| formula | space group | case | theory | remark | result |
|---|---|---|---|---|---|
| CsCdGaCl6 | P312 | - | PBEsol+D3(BJ) | - | calculated VBM–CBM gap 3.60 eV |
| NiSi2 | Fm-3m | - | TPSS | - | density of states within about 0.2 eV of the Fermi energy 0.305 states/eV per atom; mean Fermi velocity ⟨vF⟩ 6.484 10⁵ m/s |
| AlInWO6 | P312 | +2% biaxial strain in the (10-10) plane | r2SCAN+D3(BJ) | - | average electronic part of the relative permittivity 5.309; static refractive index n(0) averaged over directions 2.304 |
| CrTe2 | Pa-3 | - | GGA-PBEsol | - | density of states within about 0.4 eV of the Fermi energy 0.609 states/eV per atom; spin polarization near the Fermi level -7.61 %; largest local magnetic moment (spin contribution) 2.596 Bohr magnetons |
| BaSrCaFeO5 | Imm2 | at 2 GPa | optB86b-vdW | doubtful | net spin moment 0.29 Bohr magnetons per atom |
| Ca2Au3Si | Pmm2 | on the lattice of Sr2Au3Si | HSE06 | - | density of states within about 0.2 eV of the Fermi energy 0.361 states/eV per atom |
| MgLiCuSnSe4 | I-4 | - | HSE06 | - | calculated VBM–CBM gap 1.75 eV |
| Cu2CdSiSTe3 | Cm | - | GGA-PBEsol | - | V/N 24.9 Å3/atom |